Simulation summary

| formula | case | functional | remark | transition level above valence band (+1/0) [eV] | transition level above valence band (0/-1) [eV] |
|---|---|---|---|---|---|
| interstitial Cu in 42% H a-SiC:H | mean over cells' lowest sites | r²SCAN | not checked against measurements; the glass is a bond-switching model | 0.97 | 1.45 |